freestanding HfO2 membrane with (-111) faces and 5 cation layers, derived from the monoclinic P21/c polymorph, double-sided HCl adsorption, 3 per side per 44 Å² cell | r²SCAN+rVV10 (remark: not checked against measurements) | layer-averaged cation Bader charge (cation layer 1 from the surface, mean of top and bottom) 2.63 e | layer-averaged cation Bader charge (cation layer 2 from the surface, mean of top and bottom) 2.65 e | layer-averaged cation Bader charge (cation layer 3 from the surface, mean of top and bottom) 2.66 e
vacuum-separated ZrO2 (001) slab containing 8 cation planes and constructed from the non-centrosymmetric orthorhombic structure (space group Pca2_1), 2 adsorbed H2O per face in a 27 Å² cell, negative face given 1 H⁺ taken from the positive face, polar direction c | r²SCAN+rVV10 (remark: not checked against measurements) | average cation Bader charge in cation layer 1 (counted from the positive polar surface) 2.69 e | average cation Bader charge in cation layer 2 (counted from the positive polar surface) 2.68 e | average cation Bader charge in cation layer 3 (counted from the positive polar surface) 2.68 e | average cation Bader charge in cation layer 4 (counted from the positive polar surface) 2.68 e | average cation Bader charge in cation layer 5 (counted from the positive polar surface) 2.68 e | average cation Bader charge in cation layer 6 (counted from the positive polar surface) 2.68 e
vacuum-separated Hf0.5Zr0.5O2 (101) slab containing 8 cation planes and constructed from the non-centrosymmetric orthorhombic structure (space group Pca2_1), P ∥ c, alt. Hf/Zr planes, O swapped for NH on both sides, 3 per side per 37 Å² | r²SCAN+rVV10 (remark: not checked against measurements; it may have no barrier to the lower form; only metastable) | average cation Bader charge in cation layer 1 (counted from the positive polar surface) 2.49 e | average cation Bader charge in cation layer 2 (counted from the positive polar surface) 2.60 e | average cation Bader charge in cation layer 3 (counted from the positive polar surface) 2.64 e | average cation Bader charge in cation layer 4 (counted from the positive polar surface) 2.67 e | average cation Bader charge in cation layer 5 (counted from the positive polar surface) 2.67 e | average cation Bader charge in cation layer 6 (counted from the positive polar surface) 2.68 e
free-standing wz-GaN(10-10) (bulk space group P6_3mc, thickness of 6 cation layers), 2×1 supercell, 1 H2O adsorbed on each surface per 33 Å² cell | r²SCAN+rVV10 (remark: not checked against measurements) | layer-averaged cation Bader charge (cation layer 1 from the surface, mean of top and bottom) 1.65 e | layer-averaged cation Bader charge (cation layer 2 from the surface, mean of top and bottom) 1.62 e | layer-averaged cation Bader charge (cation layer 3 from the surface, mean of top and bottom) 1.62 e